Sr₂OsO₅ [C2/m] was studied in r2SCAN, where its density equals 6.94 g/cm³, its energy relative to competing phases equals -8 meV/atom and its atomisation energy per atom equals 5.52 eV atom⁻¹.